First-principles data

- O migration (inward) at Mo3Si(110) (Si termination), oxygen at 1.5 atoms per nm², moving from its lowest energy minimum at depths up to 2.15 Å to its lowest at depths of 2.15 to 4.3 Å: r²SCAN+rVV10 on rescaled rev-vdW-DF2 geometries (remark: not checked against measurements; not the effective barrier, as the route passes a lower minimum that would trap the atom) energy of the saddle point relative to the starting site (without zero-point energy) 0.57 eV
- outward diffusion of H at the N-terminated ε-TaN(10-11) surface, 1.2 H atoms/nm², from the lowest-energy site at a depth of 2.15–4.3 Å to the lowest-energy site within 2.15 Å below the surface: rev-vdW-DF2 (remark: not checked against measurements; the saddle leads to a state with a displaced host atom; not the effective barrier, as the route passes a lower minimum that would trap the atom) energy of the saddle point relative to the starting site (without zero-point energy) 1.14 eV